Calculated properties

1. FeNi6 (R-3), (10-11) surface, 12.3 Å film: HISS (remark: doubtful) workfunction 4.15 eV
2. CaGa2Sn (Pnma), (001) surface, 11.3 Å film: AM05 workfunction 3.77 eV